| formula | space group | theory | result |
|---|---|---|---|
| La$_{6}$Bi$_{2}$Sb$_{3}$Te | C2/m | r2SCAN+rVV10 | band centre from the Fermi level (filled shells, Bi 6p) -2.03 eV; electrons per atom (filled shells, Sb 5s) 1.5; band centre from the Fermi level (filled shells, Sb 5s) -9.05 eV; electrons per atom (filled shells, Sb 5p) 3.8; band centre from the Fermi level (filled shells, Sb 5p) -2.24 eV; electrons per atom (filled shells, Te 5s) 1.6 |
| Pd$_{5}$TeSe$_{12}$ | C2/m | r2SCAN+rVV10 | band centre from the Fermi level (filled shells, Se 4p) -3.42 eV |
| CuInTiTe$_{3}$ | Cmcm | r2SCAN+rVV10 | band centre from the Fermi level (filled shells, Ti 3d) -2.36 eV; electrons per atom (filled shells, Te 5s) 1.8; band centre from the Fermi level (filled shells, Te 5s) -11.74 eV; electrons per atom (filled shells, Te 5p) 4.5; band centre from the Fermi level (filled shells, Te 5p) -3.32 eV |
| Ag$_{5}$SbS$_{6}$ | C2/m | r²SCAN | band centre from the Fermi level (filled shells, S 3p) -3.38 eV |
| RbEuS$_{2}$ | R-3m | r2SCAN+rVV10 | band centre from the Fermi level (filled shells, S 3p) -1.51 eV |
| LaNiRhAsP | P4/nmm | r²SCAN | band centre from the Fermi level (filled shells, P 3p) -4.52 eV |
| ThTe2Cl2 | C2/m | r2SCAN+rVV10 | band centre from the Fermi level (filled shells, Te 5p) -2.39 eV; electrons per atom (filled shells, Cl 3p) 5.3; band centre from the Fermi level (filled shells, Cl 3p) -4.49 eV |
| Lu$_{3}$GaSe$_{2}$ | Immm | r²SCAN | band centre from the Fermi level (filled shells, Ga 4p) -1.54 eV; electrons per atom (filled shells, Se 4p) 4.6; band centre from the Fermi level (filled shells, Se 4p) -4.89 eV |
| Ag$_{2}$SbAsS$_{4}$ | Imma | r²SCAN | band centre from the Fermi level (filled shells, As 4s) -11.00 eV; electrons per atom (filled shells, As 4p) 2.5; electrons per atom (filled shells, S 3p) 4.7; band centre from the Fermi level (filled shells, S 3p) -3.99 eV |
| LaScSe2 | R3m | r²SCAN | band centre from the Fermi level (filled shells, Se 4p) -4.64 eV |
| Cs$_{2}$CrPu$_{2}$Se$_{6}$ | C2/m | r2SCAN+rVV10 | band centre from the Fermi level (filled shells, Pu 5f) -1.31 eV; electrons per atom (filled shells, Se 4p) 4.6; band centre from the Fermi level (filled shells, Se 4p) -2.47 eV |
| Ba3LaSe4 | Cmmm | r2SCAN+rVV10 | band centre from the Fermi level (filled shells, Se 4p) -3.74 eV |
| Ta3SiTe6 | Pnma | r2SCAN+rVV10 | band centre from the Fermi level (filled shells, Te 5p) -3.07 eV |
| Sc$_{8}$CP$_{3}$Te$_{4}$ | R-3m | r²SCAN | band centre from the Fermi level (filled shells, Te 5s) -12.07 eV; electrons per atom (filled shells, Te 5p) 4.7; band centre from the Fermi level (filled shells, Te 5p) -3.67 eV |
| U2Mn12P7 | P-6 | r²SCAN | band centre from the Fermi level (filled shells, P 3p) -4.82 eV |
| RbRhNpSe$_{3}$ | P2$_{1}$/m | r2SCAN+rVV10 | band centre from the Fermi level (filled shells, Np 5f) -0.76 eV; electrons per atom (filled shells, Se 4p) 4.5; band centre from the Fermi level (filled shells, Se 4p) -3.08 eV |